Calculated properties

compound  case  functional  remark  result
amorphous In-Ga-Zn-O (In:Ga:Zn = 1:2:1)  O atom (bonded to 1 In, 1 Ga and 1 Zn; 3.52 Å from the defect) at interstitial H (charge +1; as a hydroxyl; nearest metals In at 2.7 Å, Ga at 2.9 Å, In at 2.9 Å, Ga at 3.2 Å and Ga at 3.3 Å)  r2SCAN  such values missed their lab check; a learned potential made the glass; includes a lasting rearrangement of the glass  quadrupole coupling C_Q of ¹⁷O 4.92 MHz; field-gradient asymmetry η 0.06
amorphous In-Ga-Zn oxide (In:Ga:Zn = 2:3:1)  O atom (bonded to 2 In and 1 Ga; 2.25 Å from the defect) at an O vacancy (charge 0; the missing O was bonded to 2 In, 1 Ga and 1 Zn; nearest metals Ga at 1.6 Å, In at 1.7 Å, Zn at 2.1 Å, In at 2.5 Å and In at 3.5 Å)  LAK on r2SCAN geometries  such values missed their lab check; a learned potential made the glass  quadrupole coupling C_Q of ¹⁷O 4.87 MHz
amorphous In-Zn oxide (In:Zn = 1:2)  O atom (neighbours Zn at 2.02 Å (which has 4 O), Zn at 2.06 Å (4 O), Zn at 2.09 Å (4 O), In at 2.12 Å (5 O); 2.34 Å from the defect) at an O vacancy (charge +2; the missing O was bonded to 3 In and 2 Zn; nearest metals Zn at 2.2 Å, In at 2.4 Å, In at 2.4 Å, Zn at 2.4 Å and In at 2.6 Å)  r2SCAN  such values missed their lab check; a learned potential made the glass  quadrupole coupling C_Q of ¹⁷O 3.50 MHz; field-gradient asymmetry η 0.50
amorphous form of InGaZnO4  O atom (neighbours Ga at 1.84 Å (which has 5 O), In at 2.09 Å (5 O), In at 2.13 Å (6 O); 2.51 Å from the defect) at interstitial H (charge -1; as H on metal; nearest metals Ga at 1.8 Å, In at 2.0 Å, Ga at 2.9 Å, In at 2.9 Å and In at 3.0 Å)  HSE06 on r2SCAN geometries  such values missed their lab check; a learned potential made the glass; usually not the lowest form at this charge  quadrupole coupling C_Q of ¹⁷O 3.24 MHz; field-gradient asymmetry η 0.78
amorphous In-Ga-Zn-O (In:Ga:Zn = 2:1:1)  O atom (bonded to 2 In and 1 Zn; to 2 In and 2 Zn without the defect; 3.06 Å from the defect) at interstitial H (charge -1; as a hydroxyl; nearest metals In at 2.5 Å, Zn at 2.6 Å, Ga at 2.6 Å, In at 2.6 Å and In at 3.0 Å)  r2SCAN  such values missed their lab check; a learned potential made the glass; it may ionize in a larger cell; metals trap two of the electrons, and in HSE06 such forms are almost never as stable as charge +1; includes a lasting rearrangement of the glass  quadrupole coupling C_Q of ¹⁷O 4.28 MHz; field-gradient asymmetry η 0.44
amorphous In-Ga-Zn-O (In:Ga:Zn = 4:1:1)  O atom (bonded to 2 In and 1 Ga at 1.85 to 2.19 Å), quenched sample no. 2, free of defects  r2SCAN  such values missed their lab check; a learned potential made the glass  quadrupole coupling C_Q of ¹⁷O 4.50 MHz; field-gradient asymmetry η 0.65
Ga-Zn-O in the amorphous phase (Ga:Zn at. ratio 5:1)  O atom (bonded to 3 Ga at 1.84 to 2.02 Å), quenched sample no. 2, free of defects  r2SCAN with semicore states  such values missed their lab check; a learned potential made the glass  quadrupole coupling C_Q of ¹⁷O 5.68 MHz
In-Zn-O in the amorphous phase (In:Zn at. ratio 1:1)  O atom (bonded to 3 In and 1 Zn; to 2 In and 1 Zn without the defect; 3.49 Å from the defect) at interstitial H (charge +1; as a hydroxyl; nearest metals In at 2.6 Å, In at 2.6 Å, In at 2.7 Å, In at 2.8 Å and In at 2.8 Å)  HSE06 on r2SCAN geometries  such values missed their lab check; a learned potential made the glass; includes a lasting rearrangement of the glass  quadrupole coupling C_Q of ¹⁷O 2.80 MHz